stibnite (Sb2S3), nitrogen in an interstitial position, Δμ_i = 0 for all elements, relative to the elemental phases | r²SCAN+rVV10 with HSE06 band edges (remark: a lower state may be missing; not checked against measurements) | E_form (E_F at midgap): 1.78 eV | equilibrium charge state for a mid-gap Fermi level: -1 e